Relaxed structures from a DFT study of interstitial O near the interface of amorphous Al2O3 on amorphous InGa3Zn2O8

They can include metastable forms and reference structures, such as a clean host or a free molecule. Learned potentials proposed many of the starting structures, and made any amorphous part.

A periodic cell (Al52Ga30In10O159Zn20, charge -2), relaxed in r2SCAN:
271
Lattice="11 0 0 0 11 0 0 0 25.3497" pbc="T T T"
O 7.859 9.329 0.247
In 2.512 3.872 0.292
Ga 8.377 4.019 0.271
O 0.355 9.961 0.331
Zn 7.294 0.201 0.53
Zn 3.631 0.726 0.684
Ga 5.556 5.189 0.907
O 5.825 7.136 0.887
Ga 9.607 9.149 0.95
Ga 3.334 7.282 1.012
O 3.697 5.447 1.086
O 8.96 5.572 1.131
O 5.811 3.137 1.171
O 1.502 7.769 1.233
In 10.988 6.247 1.27
O 8.994 2.912 1.605
Zn 10.947 2.975 1.606
O 0.376 1.095 1.742
O 2.993 2.342 1.661
O 3.319 10.174 1.761
Zn 1.485 9.734 1.93
O 6.274 0.33 2.196
O 9.018 10.548 2.165
O 0.697 4.548 2.388
O 9.894 7.832 2.375
Ga 6.071 2.086 2.612
O 3.937 7.819 2.708
O 6.01 5.412 2.778
Zn 8.367 6.419 2.823
Ga 10.319 0.435 3.114
Ga 5.652 7.239 3.106
O 7.296 7.966 3.242
Zn 8.734 3.643 3.327
Ga 2.819 2.06 3.439
Ga 3.892 9.94 3.471
In 7.33 10.001 3.457
O 0.411 9.896 3.613
O 4.664 2.538 3.855
Zn 4.778 4.575 3.923
O 1.021 6.786 3.937
O 7.29 2.431 3.954
Ga 10.766 8.127 3.986
Ga 1.26 4.868 4.103
O 2.883 0.408 4.153
O 9.997 1.872 4.276
O 8.741 5.221 4.337
Zn 2.9 7.156 4.326
O 5.456 9.831 4.412
O 1.737 2.972 4.572
O 3.111 5.197 4.69
O 5.088 7.217 5.042
O 2.988 8.968 5.003
O 8.643 10.677 4.973
Zn 1.635 10.39 5.145
Ga 8.313 1.509 5.235
Ga 5.483 2.443 5.563
O 5.904 4.251 5.641
O 10.064 8.018 5.653
O 0.526 4.716 5.847
Zn 10.718 2.919 5.851
Ga 4.671 8.858 5.934
O 6.659 1.172 6.164
In 7.806 4.976 6.239
Zn 4.808 5.909 6.375
O 8.78 2.853 6.511
In 2.45 3.87 6.524
Zn 10.748 6.34 6.615
O 4.038 2.43 6.735
In 9.11 9.56 6.712
O 0.568 10.301 6.695
O 4.543 10.446 6.983
O 7.07 9.154 7.203
O 0.956 2.469 7.442
Ga 6.311 10.812 7.414
O 9.194 5.732 7.5
O 1.362 7.051 7.465
O 6.306 6.04 7.622
O 3.666 5.1 7.729
Zn 1.486 0.596 7.777
O 4.226 8.04 7.754
Ga 0.86 8.739 7.761
O 8.827 0.237 8.103
Ga 4.428 1.921 8.454
In 8.026 2.219 8.489
O 10.123 8.822 8.463
Ga 3.855 9.774 8.646
O 6.107 1.171 8.724
Zn 2.891 6.704 8.719
In 6.176 7.819 8.786
O 3.138 0.728 8.88
Ga 5.415 4.837 8.904
O 2.03 9.514 8.903
O 7.105 4.013 9.011
Ga 0.36 2.752 9.213
Zn 8.763 5.153 9.28
O 9.639 3.232 9.536
O 5.49 9.707 9.606
O 0.247 0.877 9.694
O 4.48 3.301 9.66
O 1.607 3.962 9.821
Ga 9.573 10.958 9.815
Ga 9.523 7.907 9.937
O 4.843 6.292 9.956
O 7.802 7.283 9.95
O 10.114 6.237 10.345
Zn 1.92 0.045 10.367
Zn 6.272 0.248 10.582
O 8.188 1.032 10.563
O 2.137 6.912 10.637
Ga 3.069 3.344 10.837
O 9.787 9.49 10.982
In 0.753 5.384 11.226
O 3.009 9.797 11.306
O 2.425 1.742 11.493
In 9.146 2.619 11.688
Zn 7.803 6.336 11.749
Ga 4.385 6.36 11.769
Ga 2.187 8.301 11.897
O 5.279 1.005 12.056
O 0.001 3.52 12.082
O 8.216 4.494 12.094
O 3.479 4.669 12.064
O 6.036 6.934 12.379
Zn 3.652 0.142 12.556
O 10.244 1.028 12.776
Ga 1.019 1.546 12.752
O 8.456 7.894 12.906
Ga 9.829 9.141 12.861
O 3.469 7.485 12.988
O 0.605 8.349 12.96
O 0.621 5.661 13.299
Ga 6.137 1.883 13.4
O 5.962 3.706 13.449
O 1.916 0.035 13.457
O 7.988 2.126 13.588
Ga 6.707 8.242 13.551
Zn 4.103 4.096 13.804
Al 7.791 4.122 13.785
O 6.515 10.034 13.789
Al 0.14 4.075 13.91
O 1.32 2.739 14.045
Al 0.681 7.097 14.266
O 9.657 10.046 14.452
Ga 9.4 0.971 14.561
O 9.476 4.03 14.569
O 7.489 5.666 14.698
Al 3.726 7.518 14.843
O 4.158 5.706 14.99
O 5.434 1.349 15.085
O 5.722 7.606 15.078
O 3.369 9.344 15.078
Al 1.973 10.479 15.109
O 2.065 6.85 15.268
O 10.28 7.341 15.252
Al 6.427 10.851 15.323
O 3.25 3.408 15.536
Al 5.877 5.738 15.546
Al 8.764 6.483 15.717
Al 1.451 2.514 15.828
O 0.824 4.328 15.765
Al 2.501 5.147 15.829
O 8.021 0.438 15.863
O 10.446 1.957 15.885
O 2.246 0.934 16.043
Al 9.906 8.999 15.969
O 0.671 9.623 15.988
O 5.825 4.014 16.142
O 8.209 8.195 16.079
Al 4.698 2.618 16.236
Al 9.707 3.651 16.404
O 5.728 9.806 16.545
Al 6.536 8.156 16.741
Al 4.044 9.397 16.737
O 9.198 5.312 16.922
O 8.044 2.989 17.029
O 4.031 7.674 16.982
O 6.616 6.28 17.16
Al 8.08 1.292 17.411
Al 6.852 4.274 17.611
O 2.569 5.322 17.57
O 4.327 1.717 17.713
O 1.58 2.587 17.743
Al 1.117 9.624 17.731
O 2.888 10.174 17.693
Al 2.664 0.997 17.983
O 10.193 9.162 18.043
Al 2.878 6.982 18.134
O 10.384 3.512 18.178
O 1.405 7.965 18.236
O 6.684 0.709 18.271
Al 1.263 4.329 18.381
O 6.871 8.516 18.449
O 0.861 0.221 18.482
O 9.403 0.866 18.469
Al 10.95 1.835 18.535
O 5.493 3.788 18.683
O 0.241 5.73 18.76
Al 9.528 5.111 18.883
Al 7.335 6.806 18.943
Al 10.819 7.451 19.031
Al 5.578 1.978 19.111
O 7.714 4.882 19.066
O 9.086 6.949 19.1
Al 6.382 10.146 19.257
Al 9.497 10.3 19.326
O 3.527 6.772 19.734
O 4.812 9.348 19.695
O 2.877 0.889 19.848
O 2.043 4.151 20.034
O 6.021 6.379 20.056
O 0.434 1.919 20.244
O 7.948 10.14 20.194
Al 6.193 4.547 20.309
Al 1.188 0.168 20.384
O 5.488 0.615 20.421
O 6.67 2.761 20.41
Al 5.01 7.783 20.619
O 2.186 9.621 20.612
Al 3.833 10.559 20.603
O 9.806 4.731 20.712
O 10.55 10.331 20.706
Al 3.081 5.42 20.76
O 0.221 7.484 20.766
Al 1.439 2.946 21.209
O 4.499 4.503 21.358
Al 0.156 5.755 21.53
Al 1.84 8.087 21.535
Al 6.724 1.518 21.64
O 6.385 8.373 21.655
Al 7.657 9.487 21.843
Al 8.756 3.914 21.861
O 1.926 6.184 21.855
O 3.715 8.047 21.916
O 7.265 4.84 21.994
O 8.473 2.138 22.072
O 1.099 0.405 22.227
O 2.811 2.418 22.269
O 0.581 3.958 22.343
Al 10.744 10.187 22.514
O 3.962 10.848 22.489
Al 4.28 3.32 22.645
O 6.93 10.953 22.647
O 9.198 9.064 22.692
O 5.741 2.361 22.89
Al 2.565 0.801 23.009
O 10.218 5.994 23.052
O 0.913 8.837 23.058
Al 6.71 5.738 23.386
Al 9.433 7.479 23.549
Al 4.302 7.818 23.512
Al 5.392 10.677 23.522
Al 8.951 1.808 23.724
O 5.133 6.324 23.655
O 9.322 3.648 23.93
Al 0.038 4.303 23.945
O 10.156 0.549 23.973
O 7.75 7.064 23.996
O 5.458 9.042 24.202
O 4.164 3.443 24.416
O 2.204 0.641 24.696
Al 5.823 2.525 24.744
O 2.958 7.997 24.663
O 6.755 4.561 24.815
Al 1.133 8.45 24.8
O 5.255 0.753 24.941
O 7.616 1.851 24.872
O 0.582 2.765 25.033
O 1.024 5.288 25.035
O 10.342 7.805 25.047
Al 6.713 8.096 25.053
Al 0.51 0.837 25.238

A periodic cell (Al52Ga30In10O159Zn20), relaxed in r2SCAN:
271
Lattice="11 0 0 0 11 0 0 0 25.3497" pbc="T T T"
O 7.881 9.396 0.255
O 0.322 9.927 0.317
Ga 8.36 3.98 0.366
In 2.547 3.901 0.457
Zn 7.545 0.321 0.665
Zn 3.64 0.666 0.696
O 5.612 7.201 0.755
Ga 5.543 5.236 0.998
Ga 3.469 7.357 1.013
Ga 9.611 9.116 0.954
O 5.805 3.19 1.218
O 3.693 5.477 1.185
O 9.008 5.519 1.201
O 1.55 7.75 1.214
In 0.041 6.219 1.276
O 3.029 2.279 1.682
O 9.005 2.853 1.675
O 3.318 10.088 1.727
O 0.395 1.009 1.816
Zn 10.949 2.885 1.751
Zn 1.466 9.702 1.942
O 9.01 10.575 2.149
O 6.279 0.344 2.165
O 0.843 4.476 2.32
O 9.896 7.821 2.345
Ga 6.048 2.083 2.626
O 6.023 5.502 2.823
Zn 8.352 6.418 2.83
O 3.949 7.816 2.798
O 7.277 7.999 3.102
Ga 10.302 0.381 3.197
Ga 5.643 7.283 3.345
Zn 8.718 3.642 3.376
Ga 2.84 2 3.46
Ga 3.875 9.847 3.454
In 7.307 10.019 3.458
O 0.402 9.84 3.628
O 4.661 2.528 3.871
Zn 4.789 4.562 3.924
O 0.962 6.715 3.865
O 7.281 2.418 3.962
Ga 10.736 8.083 3.981
O 2.887 0.332 4.128
Ga 1.292 4.808 4.087
O 10.006 1.874 4.304
Zn 2.806 7.135 4.335
O 8.721 5.236 4.352
O 5.444 9.761 4.396
O 1.772 2.944 4.572
O 3.123 5.213 4.689
O 8.683 10.671 4.929
O 2.973 8.909 5.044
Ga 8.307 1.498 5.243
O 5.185 7.214 5.171
Zn 1.639 10.354 5.156
Ga 5.489 2.423 5.576
O 5.897 4.235 5.637
O 10.028 7.977 5.637
O 0.526 4.687 5.821
Zn 10.681 2.917 5.9
Ga 4.648 8.846 5.981
O 6.652 1.117 6.133
In 7.787 4.985 6.253
Zn 4.777 5.85 6.403
O 8.745 2.848 6.521
In 2.436 3.833 6.538
Zn 10.744 6.31 6.601
O 4.036 2.407 6.734
In 9.11 9.545 6.696
O 0.547 10.279 6.683
O 4.533 10.438 6.995
O 7.07 9.137 7.186
O 0.943 2.442 7.446
O 1.364 7.031 7.429
Ga 6.309 10.788 7.421
O 9.201 5.707 7.506
O 6.298 5.999 7.636
O 3.633 5.068 7.742
Ga 0.858 8.714 7.745
Zn 1.475 0.562 7.782
O 4.209 8.032 7.781
O 8.826 0.22 8.09
O 10.118 8.783 8.431
Ga 4.424 1.896 8.451
In 8.019 2.203 8.496
O 6.11 1.162 8.708
Zn 2.877 6.685 8.711
Ga 3.845 9.767 8.668
In 6.169 7.803 8.771
O 3.13 0.714 8.892
Ga 5.424 4.812 8.925
O 2.01 9.514 8.886
O 7.109 3.991 9.064
Ga 0.357 2.728 9.218
Zn 8.761 5.12 9.274
O 9.636 3.21 9.534
O 5.497 9.7 9.596
O 0.238 0.859 9.702
O 4.485 3.279 9.653
O 1.6 3.949 9.813
Ga 9.567 10.942 9.802
O 4.829 6.286 9.933
O 7.784 7.288 9.943
Ga 9.508 7.88 9.895
Zn 1.898 0.013 10.366
O 10.061 6.213 10.382
Zn 6.281 0.223 10.568
O 8.182 1.008 10.56
O 2.093 6.912 10.611
Ga 3.066 3.328 10.811
O 9.798 9.46 10.947
In 0.74 5.377 11.203
O 3.013 9.771 11.291
O 2.419 1.735 11.483
In 9.127 2.61 11.67
Zn 7.844 6.304 11.717
Ga 4.417 6.354 11.737
Ga 2.189 8.274 11.89
O 5.265 1.04 12.004
O 3.508 4.664 12.019
O 10.975 3.524 12.059
O 8.162 4.454 12.125
O 6.066 6.885 12.357
Zn 3.642 0.154 12.509
Ga 1.012 1.543 12.729
O 10.239 1.041 12.765
Ga 9.837 9.092 12.796
O 8.481 7.837 12.91
O 3.482 7.439 12.962
O 0.618 8.321 12.98
Ga 6.155 1.879 13.334
O 0.627 5.635 13.29
O 1.9 0.025 13.42
Ga 6.716 8.21 13.504
O 7.991 2.106 13.582
O 5.957 3.678 13.675
O 6.548 10.016 13.692
Al 7.793 4.109 13.824
Zn 4.086 4.166 13.751
Al 0.114 4.06 13.867
O 1.287 2.741 14.028
Al 0.687 7.053 14.272
O 9.68 10.028 14.369
Ga 9.41 0.954 14.531
O 9.481 3.992 14.593
O 7.476 5.61 14.788
Al 3.754 7.48 14.803
O 5.479 1.331 15.011
O 4.21 5.683 15.044
O 5.74 7.609 15.04
O 3.325 9.298 15.025
Al 1.937 10.442 15.059
Al 6.451 10.826 15.224
O 2.091 6.803 15.252
O 10.29 7.269 15.288
O 3.26 3.407 15.451
Al 5.897 5.748 15.676
O 8.043 0.363 15.841
Al 1.425 2.503 15.794
O 0.826 4.306 15.815
Al 2.522 5.121 15.84
Al 8.734 6.464 15.785
Al 9.913 8.979 15.833
O 10.471 1.917 15.9
O 2.188 0.911 15.99
O 0.633 9.624 15.998
Al 4.746 2.639 16.056
O 8.252 8.232 16.064
Al 9.745 3.592 16.406
O 5.709 9.812 16.432
O 5.766 4.058 16.51
Al 6.561 8.234 16.693
Al 4.043 9.378 16.653
O 9.106 5.209 16.958
O 4.069 7.671 16.971
O 8.097 2.823 17.075
O 6.655 6.45 17.162
Al 8.049 1.116 17.438
O 4.315 1.748 17.468
O 2.634 5.294 17.591
O 2.904 10.175 17.614
O 1.603 2.576 17.726
Al 1.142 9.625 17.733
Al 2.668 0.987 17.836
Al 6.996 3.994 17.77
Al 2.931 6.979 18.12
O 6.605 0.507 18.243
O 10.402 3.496 18.199
O 1.479 7.971 18.21
O 10.291 9.16 18.169
Al 1.262 4.338 18.355
O 6.916 8.588 18.419
O 9.423 0.8 18.497
Al 10.978 1.818 18.508
O 0.962 0.229 18.555
O 0.247 5.772 18.647
Al 9.538 5.146 18.845
Al 7.337 6.87 18.85
Al 10.839 7.496 18.928
Al 5.145 1.412 19.004
O 9.093 6.958 19.015
O 5.903 3.075 19.105
O 7.613 4.947 19.105
Al 6.482 10.058 19.355
Al 9.528 10.25 19.392
O 3.436 0.947 19.595
O 3.568 6.808 19.75
O 4.831 9.414 19.714
O 1.989 4.213 20.074
O 6.1 6.568 20.126
O 0.552 1.92 20.214
O 8.018 10.079 20.266
O 6.614 3.12 20.4
Al 1.063 0.184 20.461
O 5.777 0.657 20.534
O 9.872 4.839 20.62
O 2.192 9.782 20.606
Al 6.353 4.916 20.692
O 0.243 7.634 20.671
Al 4.988 7.882 20.673
Al 3.847 10.549 20.665
Al 3.041 5.489 20.777
O 10.509 10.394 20.817
Al 1.347 3.037 21.26
O 4.524 4.626 21.358
Al 0.067 5.989 21.426
Al 1.809 8.206 21.542
Al 6.78 1.67 21.662
O 6.291 8.604 21.726
O 1.829 6.222 21.849
O 3.648 8.163 21.911
Al 7.662 9.6 21.947
O 8.454 2.395 22.066
Al 9.117 4.251 22.134
O 7.416 4.991 22.143
O 1.109 0.477 22.266
O 2.766 2.54 22.288
O 0.262 3.797 22.405
O 3.994 10.977 22.465
Al 10.715 10.261 22.628
Al 4.26 3.443 22.673
O 7.04 0.12 22.753
O 9.929 6.05 22.814
O 9.183 9.123 22.776
O 5.758 2.527 22.866
Al 2.576 0.888 23.052
O 0.91 8.886 23.056
Al 6.723 5.815 23.539
O 5.125 6.378 23.452
Al 4.317 7.896 23.497
Al 5.432 10.787 23.53
Al 9.361 7.518 23.582
Al 8.881 1.849 23.692
O 10.122 0.6 23.978
O 9.358 3.675 24.078
Al 0.143 3.989 24.118
O 7.701 7.166 24.116
O 5.435 9.152 24.212
O 4.141 3.526 24.441
O 2.972 8 24.639
O 2.196 0.577 24.708
Al 5.782 2.597 24.776
Al 1.16 8.425 24.8
O 5.185 0.875 24.897
O 7.599 1.942 24.91
O 6.75 4.638 24.909
O 1.018 5.211 24.991
O 10.38 7.739 25.016
Al 6.659 8.231 25.122
O 0.642 2.642 25.156
Al 0.516 0.78 25.304

A periodic cell (Al52Ga30In10O159Zn20), relaxed in r2SCAN:
271
Lattice="11 0 0 0 11 0 0 0 25.3497" pbc="T T T"
O 7.864 9.349 0.227
Ga 8.348 3.981 0.309
O 0.304 9.908 0.297
In 2.541 3.888 0.422
Zn 7.513 0.29 0.617
Zn 3.641 0.672 0.691
O 5.631 7.155 0.771
Ga 9.59 9.096 0.942
Ga 5.545 5.218 0.978
Ga 3.425 7.322 1.017
O 5.82 3.191 1.196
O 3.686 5.451 1.168
O 8.958 5.528 1.151
O 1.517 7.736 1.223
In 0.006 6.205 1.289
O 9.009 2.867 1.621
O 3.015 2.283 1.674
Zn 10.952 2.878 1.716
O 3.301 10.097 1.724
O 0.375 1.001 1.781
Zn 1.452 9.694 1.926
O 6.278 0.347 2.143
O 8.992 10.561 2.121
O 0.796 4.473 2.335
O 9.873 7.806 2.343
Ga 6.05 2.086 2.613
O 6.012 5.486 2.818
Zn 8.317 6.401 2.814
O 3.927 7.807 2.781
O 7.261 7.993 3.108
Ga 10.283 0.376 3.169
Zn 8.733 3.63 3.341
Ga 5.624 7.274 3.319
Ga 3.855 9.853 3.45
In 7.292 10.016 3.446
Ga 2.833 2.007 3.456
O 0.383 9.838 3.61
O 7.288 2.423 3.938
O 4.66 2.526 3.862
Zn 4.779 4.564 3.93
O 0.952 6.717 3.873
Ga 10.718 8.079 3.978
O 2.866 0.338 4.122
Ga 1.275 4.809 4.091
O 10 1.877 4.273
O 8.722 5.223 4.329
Zn 2.799 7.134 4.342
O 5.428 9.766 4.383
O 1.763 2.944 4.573
O 3.11 5.209 4.687
O 8.678 10.673 4.911
O 2.959 8.917 5.035
Zn 1.615 10.356 5.144
Ga 8.302 1.501 5.227
O 5.154 7.215 5.153
Ga 5.479 2.425 5.574
O 5.897 4.236 5.636
O 10.019 7.982 5.639
O 0.519 4.686 5.828
Zn 10.69 2.904 5.885
Ga 4.635 8.851 5.973
O 6.644 1.117 6.111
In 7.795 4.976 6.24
Zn 4.783 5.862 6.41
O 8.75 2.84 6.511
In 2.434 3.845 6.54
Zn 10.741 6.314 6.606
O 4.034 2.418 6.737
In 9.113 9.56 6.696
O 0.53 10.286 6.677
O 4.529 10.444 6.987
O 7.073 9.15 7.182
O 0.948 2.441 7.443
O 1.358 7.043 7.428
Ga 6.304 10.798 7.414
O 9.198 5.699 7.501
O 6.302 6.008 7.639
O 3.632 5.082 7.746
Ga 0.848 8.724 7.749
Zn 1.481 0.557 7.784
O 4.208 8.039 7.783
O 8.833 0.233 8.092
Ga 4.43 1.916 8.457
In 8.033 2.213 8.504
O 10.114 8.803 8.451
O 6.117 1.177 8.699
Zn 2.868 6.691 8.717
Ga 3.846 9.779 8.666
In 6.177 7.815 8.771
O 3.14 0.731 8.897
Ga 5.434 4.826 8.936
O 2.007 9.547 8.866
O 7.116 4 9.067
Ga 0.362 2.737 9.212
Zn 8.766 5.132 9.281
O 9.646 3.221 9.547
O 5.502 9.714 9.586
O 0.243 0.872 9.707
O 4.487 3.297 9.661
O 1.594 3.96 9.825
Ga 9.577 10.942 9.802
Ga 9.517 7.9 9.927
O 4.841 6.297 9.951
O 7.789 7.31 9.958
Zn 1.905 0.047 10.373
O 10.063 6.222 10.389
Zn 6.291 0.233 10.563
O 8.196 1.016 10.563
O 2.057 6.927 10.601
Ga 3.067 3.351 10.821
O 9.814 9.48 10.975
In 0.73 5.375 11.23
O 3.005 9.79 11.283
O 2.43 1.756 11.503
In 9.154 2.599 11.69
Zn 7.873 6.32 11.735
Ga 4.451 6.356 11.76
Ga 2.185 8.287 11.871
O 5.288 1.012 12.021
O 3.496 4.688 12.033
O 0.002 3.508 12.108
O 8.241 4.475 12.126
O 6.095 6.903 12.385
Zn 3.648 0.162 12.514
O 10.25 1.017 12.805
Ga 1.018 1.565 12.752
Ga 9.861 9.141 12.842
O 3.501 7.479 12.938
O 8.52 7.862 12.927
O 0.633 8.348 12.994
Ga 6.169 1.885 13.341
O 0.619 5.653 13.317
O 1.923 0.047 13.444
O 5.978 3.703 13.514
Ga 6.765 8.23 13.526
O 8.009 2.125 13.606
O 6.591 10.028 13.736
Zn 4.107 4.127 13.752
Al 7.808 4.118 13.806
Al 0.135 4.076 13.933
O 1.298 2.739 14.071
Al 0.707 7.083 14.284
O 9.682 10.023 14.453
Ga 9.421 0.951 14.584
O 9.487 4.018 14.642
O 7.511 5.665 14.72
Al 3.76 7.516 14.767
O 5.49 1.35 15.029
O 4.206 5.716 14.979
O 3.366 9.323 15.043
O 5.762 7.609 15.059
Al 1.972 10.47 15.084
O 2.118 6.854 15.257
O 10.333 7.279 15.335
Al 6.474 10.849 15.262
O 3.304 3.422 15.477
Al 5.906 5.765 15.563
Al 8.784 6.454 15.74
Al 1.486 2.538 15.828
O 0.894 4.343 15.823
Al 2.567 5.162 15.831
O 8.042 0.417 15.896
O 10.458 1.932 15.946
Al 9.938 8.976 15.94
O 2.241 0.934 16.026
O 0.682 9.635 16.019
Al 4.8 2.667 16.104
O 8.253 8.177 16.101
O 5.885 4.07 16.243
Al 9.65 3.556 16.454
O 5.748 9.807 16.456
Al 6.549 8.187 16.716
Al 4.079 9.396 16.672
O 8.998 5.2 16.973
O 4.132 7.697 17.017
O 8.015 2.898 17.155
O 6.632 6.324 17.209
Al 8.014 1.195 17.491
O 4.367 1.838 17.564
Al 7.022 4.366 17.622
O 2.665 5.336 17.583
O 2.949 10.194 17.648
Al 1.187 9.635 17.749
O 1.626 2.591 17.75
Al 2.73 1.014 17.874
Al 2.972 7.001 18.141
O 10.286 9.152 18.123
O 10.397 3.494 18.188
O 1.504 7.982 18.245
O 6.582 0.545 18.275
Al 1.281 4.367 18.305
O 6.92 8.567 18.422
O 9.413 0.81 18.515
Al 10.984 1.824 18.508
O 0.975 0.237 18.567
O 0.227 5.765 18.572
O 5.451 4.16 18.811
Al 9.551 5.119 18.897
Al 7.383 6.886 18.923
Al 10.867 7.468 18.955
Al 5.185 1.501 19.131
O 9.123 6.961 19.068
O 7.72 4.902 19.196
Al 6.495 10.076 19.337
Al 9.517 10.238 19.372
O 3.482 0.92 19.651
O 5.922 3.05 19.722
O 3.582 6.838 19.781
O 4.875 9.432 19.766
O 1.986 4.263 20.044
O 6.12 6.595 20.134
O 0.556 1.925 20.231
O 8.017 10.019 20.27
Al 6.193 4.845 20.443
Al 1.041 0.177 20.463
O 5.912 0.702 20.588
O 9.931 4.754 20.65
O 2.144 9.743 20.583
O 0.269 7.519 20.698
Al 5.01 7.879 20.703
Al 3.783 10.468 20.684
Al 3.054 5.503 20.784
O 10.497 10.363 20.802
Al 1.413 3.052 21.219
O 4.491 4.631 21.386
Al 0.149 5.845 21.523
Al 1.803 8.158 21.55
Al 6.824 1.525 21.823
O 6.287 8.553 21.805
O 1.903 6.246 21.91
O 3.653 8.223 21.917
O 8.42 2.356 22.023
O 7.265 4.903 22.005
Al 7.667 9.536 21.955
Al 8.962 4.3 22.072
O 2.803 2.474 22.23
O 1.109 0.433 22.263
O 0.517 3.972 22.401
O 4 10.943 22.463
Al 4.257 3.412 22.644
Al 10.715 10.216 22.617
O 7.048 0.024 22.839
O 5.77 2.518 22.829
O 9.864 5.992 22.803
O 9.191 9.078 22.77
Al 2.579 0.863 23.037
O 0.903 8.855 23.054
Al 6.646 5.772 23.43
O 5.058 6.356 23.478
Al 4.274 7.879 23.507
Al 9.33 7.471 23.574
Al 5.405 10.717 23.563
Al 8.923 1.858 23.669
O 10.126 0.582 23.947
O 9.373 3.664 23.972
Al 0.154 4.016 24.08
O 7.656 7.103 24.051
O 5.386 9.107 24.264
O 4.131 3.482 24.413
O 2.936 7.973 24.65
O 2.2 0.575 24.699
Al 5.793 2.604 24.753
O 6.728 4.589 24.824
Al 1.131 8.397 24.799
O 5.197 0.868 24.887
O 7.616 1.934 24.865
O 0.996 5.215 25.016
O 10.354 7.709 25.004
O 0.624 2.639 25.105
Al 6.648 8.167 25.101
Al 0.512 0.766 25.278
